monoclinic Ge<sub>3</sub>PbSi<sub>3</sub>Sn [Pm], biaxially strained by -0.8% in the (001) plane by GFN1-xTB (tight binding) -> E<sub>strained</sub> − E<sub>unstrained</sub> 0.994 meV per atom, half-trace of the in-plane stress tensor (compression negative) -0.741 GPa
Ag2WS4 [I-42m], +3% uniaxial strain along [100], other dimensions held by r2SCAN+rVV10 -> E<sub>strained</sub> − E<sub>unstrained</sub> 4.859 meV per atom, uniaxial tensile stress (negative in compression) 2.058 GPa
tetragonal strontium titanium oxide [I4/mcm], +1% uniaxial deformation along [100] by r2SCAN meta-GGA -> E<sub>strained</sub> − E<sub>unstrained</sub> 1.033 meV per atom, uniaxial tensile stress (negative in compression) 2.802 GPa
orthorhombic CoTi<sub>3</sub> [Immm], +3% [100]/[001] shear strain by MEAM (force field) (remark: doubtful: it relaxed to a cell whose proportions differ from the given one's by over 8%) -> E<sub>strained</sub> − E<sub>unstrained</sub> 3.049 meV per atom, shearing stress 2.160 GPa
GaAl2N3 [Imm2], +2% biaxial strain in the (001) plane, other dimensions held by PET-MAD-S 1.6+D3(BJ) (machine-learned potential) -> E<sub>strained</sub> − E<sub>unstrained</sub> 11.48 meV per atom, half-trace of the in-plane stress tensor (compression negative) 8.316 GPa
wurtzite cadmium(II) telluride [P6<sub>3</sub>mc], biaxially strained by +1.5% in the (11-20) plane by r2SCAN meta-GGA -> E<sub>strained</sub> − E<sub>unstrained</sub> 2.735 meV per atom, half-trace of the in-plane stress tensor (compression negative) 0.939 GPa
hexagonal InRbS<sub>4</sub>Y<sub>2</sub> [P-6m2], +2% biaxial strain in (11-20), no Poisson relaxation by CHGNet 0.3.0 (machine-learned potential) -> E<sub>strained</sub> − E<sub>unstrained</sub> 2.271 meV per atom, half-trace of the in-plane stress tensor (compression negative) 1.074 GPa
B3 zinc(II) oxide, uniaxial [110] strain of -2.4%, laterally clamped by r2SCAN+rVV10 -> E<sub>strained</sub> − E<sub>unstrained</sub> 4.805 meV per atom, uniaxial tensile stress (negative in compression) -5.418 GPa
tetragonal potassium niobium oxide (KNbO<sub>3</sub>) [P4mm], uniaxial [001] strain of -4.5%, laterally clamped by PET-MAD-S 1.6 (machine-learned potential) -> E<sub>strained</sub> − E<sub>unstrained</sub> 14.48 meV per atom, uniaxial tensile stress (negative in compression) -5.181 GPa
tetragonal At<sub>2</sub>Cl<sub>2</sub>Cs<sub>2</sub>Pb [I4/mmm], uniaxial [110] strain of +2%, laterally clamped by DFT (PBEsol) -> E<sub>strained</sub> − E<sub>unstrained</sub> 1.569 meV per atom, uniaxial tensile stress (negative in compression) 0.561 GPa
Mg3Cd3Se5Te [P3m1], -2.4% uniaxial strain along [0001] by MACE-MPA-0 (machine-learned potential) -> E<sub>strained</sub> − E<sub>unstrained</sub> 2.729 meV per atom, uniaxial tensile stress (negative in compression) -1.194 GPa
monoclinic AlBiBrS<sub>4</sub>Sb [Cm], -2.4% biaxial strain in (001), no Poisson relaxation by r2SCAN+D3(BJ)-ATM -> E<sub>strained</sub> − E<sub>unstrained</sub> 10.54 meV per atom, half-trace of the in-plane stress tensor (compression negative) -3.152 GPa
orthorhombic CaO<sub>3</sub> [Aea2], +1.5% biaxial strain in (001), no Poisson relaxation by r2SCAN meta-GGA -> E<sub>strained</sub> − E<sub>unstrained</sub> 3.158 meV per atom, half-trace of the in-plane stress tensor (compression negative) 2.706 GPa
chalcopyrite lithium indium ditelluride, biaxially strained by +2.4% in the (110) plane by r2SCAN meta-GGA -> E<sub>strained</sub> − E<sub>unstrained</sub> 5.758 meV per atom, half-trace of the in-plane stress tensor (compression negative) 1.135 GPa
tetragonal magnesium boronitride (Mg<sub>3</sub>BN<sub>3</sub>) [P4/mmm], +2.4% uniaxial deformation along [001] by MS0 -> E<sub>strained</sub> − E<sub>unstrained</sub> 4.734 meV per atom, uniaxial tensile stress (negative in compression) 6.191 GPa
rhombohedral Ba<sub>3</sub>Lu<sub>4</sub>O<sub>9</sub> [R3], +1.5% uniaxial deformation along [1-100] by DFT (PBEsol) -> E<sub>strained</sub> − E<sub>unstrained</sub> 1.767 meV per atom, uniaxial tensile stress (negative in compression) 2.385 GPa